DFT results

1. GaTe, sheet, +1% biaxial strain in its plane: DFT (PBEsol) electron effective mass 0.27 m0
2. AlGaP2 [F-43m]: DFT-LDA (remark: doubtful: it includes the strain energy of another functional's geometry) total energy with respect to the R3m-ordered phase 0.008 meV/atom
3. PdSi [P2_13]: SevenNet-0 (machine-learned potential) lowest zone-center optical phonon frequency (negative if imaginary) 38.68 cm-1
4. NbWS4 [Cm]: GFN1-xTB (tight binding) lowest zone-center optical phonon frequency (negative if imaginary) 109.9 cm-1
5. VTiO4 [I-4m2], +6.75% shear strain between [110] and [001]: r2SCAN meta-GGA magnetic moment 0.2 μB per atom
6. MgPb4Se3Te2 [Cm]: DFT (PBE) (remark: doubtful: the k-points may have missed a band edge, or a crossing of bands) theoretical electronic band gap 0.8 eV
7. ZnPbCs2Br6 [Pmm2], at 3 GPa: PET-OMat-S (machine-learned potential) atomic volume 34 A^3/atom
8. SnSi2CO8 [C2]: r2SCAN meta-GGA theoretical electronic band gap 3.8 eV
9. PbSiSe3 [R3m], +1.6% biaxial strain in the (0001) plane: DFT-LDA near-Fermi-level density of states (DOS, window half-width ≈ 0.2 eV) 0.283 states/eV per atom
10. In2YSc3N6 [C2/m]: DFT (PBE) (remark: doubtful) hole effective mass m_h* harmonically averaged over directions 0.521 m0
11. SrNi2Ge2 [I4/mmm]: DFT (PBE) atomic volume 18 A^3/atom
12. SnHfS4 [P-3m1]: PBE+D3(BJ) theoretical density 5.344 g/cc, mean distance to the closest neighbouring atom 2.558 Å, a 3.631 Å, c-axis length 11.58 Å, average of the 6 shortest interatomic distances from the Hf site 2.543 Å
13. ZrCdY2O6 [P2_1/c]: MACE-MPA-0+D3(BJ) (machine-learned potential) ΔH_f -3.1 eV/atom
14. Al2Se3 [R3], +0.75% biaxial strain in the (0001) plane: PBE+D4 theoretical electronic band gap 1.0 eV [expt.: unstrained Al2Se3 (defect wurtzite, P63mc): band gap = 3.1 eV (300 K)]
15. InAl3P2As2 [Pmm2]: HSE06@PBE theoretical lowest direct band-gap energy E_dir 2.035 eV
16. HgCd2S2Se [Imm2]: rSCAN (remark: doubtful: it includes the strain energy of another functional's geometry) ΔH_f -0.6 eV/atom